DFT results

| formula | symmetry | theory | result |
|---|---|---|---|
| Mg2RuAl | P4mm | r2SCAN | Bader volume averaged over Mg sites 9.1 Å3; Bader volume averaged over Ru sites 32.9 Å3; Bader volume averaged over Al sites 17.4 Å3 |
| Cs2AgCeCl6 | Fm-3m | r2SCAN+U | VB1–VB2 splitting in the spin channel of the VBM 1.03 eV; energy distance to the opposite-spin VBM 1.00 eV |